Simulation summary

Ti2CSi (R-3m), -0.75% biaxial strain in the (10-10) plane / RPBE / computed energy band gap: 0.00 eV
ZrO$_{2}$ (Pca2$_{1}$), -1.2% uniaxial strain along [100] / MACE-MPA-0 (machine-learned potential) / E$_{strain}$: 1.468 meV/atom / stress along the uniaxial loading direction (positive for tension): -3.367 GPa
Ti$_{2}$AuCuSi$_{4}$ (P-4m2) / optB86b-vdW / mean density of states in a window of roughly ±0.2 eV centred on E$_{F}$: 0.461 states/eV per atom
Ba2SrV2O7 (I4/mmm) / PBE+U / volume: 14.1 Å3/atom
Ti$_{3}$MoN$_{2}$ (Imm2) / DFT-r2SCAN / largest N–ligand distance in the first coordination shell: 2.091 Å
PtTe2 (P-3m1), -2% biaxial strain in the (10-10) plane / PBE+D3(BJ) / mean density of states in a window of roughly ±0.2 eV centred on E$_{F}$: 0.431 states/eV per atom / E$_{strain}$: 8.017 meV/atom / mean biaxial stress (tension positive): -2.675 GPa
Ti$_{3}$Co$_{3}$Ge$_{2}$Si (P-62m), -1% biaxial strain in the (0001) plane / DFT-PBEsol / volume: 12.9 Å3/atom
CsTlNb$_{2}$O$_{7}$ (P4/mmm) / DFT-PBE / mean density of states in a window of roughly ±0.4 eV centred on E$_{F}$: 0.267 states/eV per atom
LiNbO$_{3}$ (C2/m), -2.25% biaxial strain in the (010) plane / DFT (LDA) / hole effective mass (harmonic mean over directions): 1.447 m_0
Pb3SSe2 (P-3m1) / DFT-r2SCAN / computed direct gap E$_{g}$,dir: 0.492 eV
GeSi4C5 (Cm), +1.5% uniaxial strain along [010] / PET-OMAD-S (machine-learned potential) / E$_{strain}$: 2.914 meV/atom / stress along the uniaxial loading direction (positive for tension): 5.871 GPa
zinc-blende SiGe (F-43m), at 4 GPa / GFN1-xTB (tight binding) / bulk modulus: 99 GPa